Q: What does r2SCAN+SOC give for tin monoxide (Pca2_1)?
A: The effective mass of electrons is 0.49 m0.